compound; space group; case; theory; result; observed
(110) tetragonal silicon disulfide surface; I-42d; film 8.0 angstroms in thickness; PBEsol+D3(BJ); EA 4.43 eV; -
ordered GaP0.2As0.8; Cm; neutral gallium monovacancy (V_Ga) (site 2 of 5), 30-site supercell; PBEsol; "calculated largest spacing between adjacent energy levels near the Fermi level 0.241 eV; calculated E_LUMO − E_HOMO 0.000 eV"; undoped GaP0.2As0.8 (alloy, F-43m): band gap 1.65 eV (300 K, direct, electroreflectance)